| Formula | Case | Functional | Distance between the Cu-Cu neighbours that the load stretches most (at 0% strain) [Å] | Radius of the largest void, to the nearest nucleus (at 0% strain) [Å] |
|---|---|---|---|---|
| the Σ3 (22-1)/(001)[1-10] asymmetric tilt grain boundary in fcc Cu | pulled along its normal at 0 K with the lateral lattice held, 42-site bicrystal 2.5 Å across at its narrowest with boundaries 13 Å apart, 450 eV cutoff, strain counted from the clean bicrystal's length | r2SCAN meta-GGA | 2.64 | 1.8 |